First-principles data

formula & space group & theory & result \\
\hline
NiAuGa2Te4 & I-4, No. 82 & r2SCAN+rVV10 & mean Bader basin volume (Ni) 16.6 Å³; mean Bader basin volume (Au) 28.4 Å³; mean Bader basin volume (Ga) 18.6 Å³; mean Bader basin volume (Te) 35.1 Å³ \\
Ta4Ni5Sn5 & I-4 & DFT-r2SCAN & mean Bader basin volume (Ta) 16.0 Å³; mean Bader basin volume (Ni) 16.4 Å³; mean Bader basin volume (Sn) 22.7 Å³ \\
MnPd2Cu5 & Pbam, No. 55 & DFT-r2SCAN & mean Bader basin volume (Mn) 10.8 Å³; mean Bader basin volume (Pd) 16.3 Å³; mean Bader basin volume (Cu) 11.8 Å³ \\
Zr4SnC2P & P-6m2, No. 187 & DFT-r2SCAN & mean Bader basin volume (Zr) 13.4 Å³; mean Bader basin volume (Sn) 29.6 Å³; mean Bader basin volume (C) 15.4 Å³; mean Bader basin volume (P) 21.9 Å³ \\
Fe4Al13 & C2/m, No. 12 & DFT-r2SCAN & mean Bader basin volume (Fe) 27.5 Å³; mean Bader basin volume (Al) 9.9 Å³ \\
Ba2Mg2SnSi & P4mm & DFT-r2SCAN & mean Bader basin volume (Ba) 31.9 Å³; mean Bader basin volume (Mg) 8.2 Å³; mean Bader basin volume (Sn) 54.6 Å³; mean Bader basin volume (Si) 50.0 Å³ \\
Ba6Ru3O14 & P3, No. 143 & DFT-r2SCAN & mean Bader basin volume (Ba) 24.7 Å³; mean Bader basin volume (Ru) 12.2 Å³; mean Bader basin volume (O) 16.3 Å³ \\
LiAsTeO6 & P-31c, No. 163 & DFT-r2SCAN & mean Bader basin volume (Li) 3.6 Å³; mean Bader basin volume (As) 5.9 Å³; mean Bader basin volume (Te) 8.6 Å³; mean Bader basin volume (O) 13.7 Å³ \\
YSc4In15 & P4/mmm, No. 123 & DFT-r2SCAN & mean Bader basin volume (Y) 17.1 Å³; mean Bader basin volume (Sc) 13.3 Å³; mean Bader basin volume (In) 26.0 Å³ \\
Ca5GaAl4Si5 & P-6m2, No. 187 & DFT-r2SCAN & mean Bader basin volume (Ca) 14.7 Å³; mean Bader basin volume (Ga) 23.3 Å³; mean Bader basin volume (Al) 13.8 Å³; mean Bader basin volume (Si) 35.9 Å³ \\
La2NiGaSe5 & Cmc21, No. 36 & DFT-r2SCAN & mean Bader basin volume (La) 21.6 Å³; mean Bader basin volume (Ni) 13.5 Å³; mean Bader basin volume (Ga) 14.2 Å³; mean Bader basin volume (Se) 30.4 Å³ \\
Ba4Sr5Ir & I4/mmm, No. 139 & DFT-r2SCAN & mean Bader basin volume (Ba) 62.1 Å³; mean Bader basin volume (Sr) 45.8 Å³; mean Bader basin volume (Ir) 67.0 Å³ \\
C16H6O8Zn2 & C2/c & r2SCAN+rVV10 & mean Bader basin volume (Zn) 11.2 Å³; mean Bader basin volume (H) 6.7 Å³; mean Bader basin volume (C) 9.3 Å³; mean Bader basin volume (O) 16.5 Å³ \\
CuZnPdF6 & C2/c, No. 15 & r2SCAN+U & mean Bader basin volume (Cu) 8.8 Å³; mean Bader basin volume (Zn) 8.5 Å³; mean Bader basin volume (Pd) 15.0 Å³; mean Bader basin volume (F) 12.9 Å³ \\
B11 TiCu & - & DFT-r2SCAN & mean Bader basin volume (Ti) 12.5 Å³; mean Bader basin volume (Cu) 15.2 Å³ \\
SrYCr2O8 & F222, No. 22 & r2SCAN+U & mean Bader basin volume (Sr) 15.1 Å³; mean Bader basin volume (Y) 12.6 Å³; mean Bader basin volume (Cr) 7.3 Å³; mean Bader basin volume (O) 15.7 Å³ \\